UGdTe4 in Imm2 | r²SCAN | density ρ: 7.94 g cm⁻³ | signed distance to the hull of all other phases (positive above): -3 meV/atom | cohesive energy: 4.34 eV/atom | D(EF): 0.48 per eV per atom
Al4ZnAs4Se in R3m | HSE06 | lattice contribution to the thermal conductivity at 300 K, maximum over all directions (Boltzmann transport, HSE06): 27.13 W/mK
NaAlTe2 in I-42d | r2SCAN+rVV10 | density ρ: 3.84 g cm⁻³ | signed distance to the hull of all other phases (positive above): 8 meV/atom | cohesive energy: 3.27 eV/atom
BiLaBa2O6 in C2/m | r²SCAN | rigidity modulus: 43 GPa | E-modulus: 115 GPa
NiCuS2 in Cmc21 | r2SCAN+rVV10 | E_f: -0.4 eV/atom
ZnNi4O5 in C2/m, temperature: 300, grain: 1 | r2SCAN+U | 4-phonon to total scattering rate ratio τ_4ph⁻¹/τ_tot⁻¹ for heat-carrying modes (phonon BTE, r2SCAN+U, 300 K): 7.8 % | MFP above which phonons contribute half of κL at 300 K from the Boltzmann transport equation with r²SCAN+U: 123.4 nm
CoBaO2 in P3121 | Boltzmann equation in r2SCAN+U | wave-like tunneling fraction of the lattice thermal conductivity at 300 K from the Boltzmann transport equation with r2SCAN+U: 10.88 % | mean phonon Γ/ω at 300 K (r2SCAN+U BTE): 3.20 %
pyrite-type RhTe2 | r2SCAN+rVV10 | density ρ: 8.78 g cm⁻³ | signed distance to the hull of all other phases (positive above): 25 meV/atom | cohesive energy: 4.06 eV/atom | D(EF): 0.65 per eV per atom; vs experimental value: density 8.89 g/cm³ (pyrite, polycrystal, X-ray density from lattice parameter)